First-principles data

Crystal & Space group & System & Method & Substitution energy E$_{sub}$ [eV] \\
\hline
Nb3CrAl2C2 & P3m1 & In substituting for Al (15-fold site), 1 in 8 & DFT-HSE06 & 0.67 \\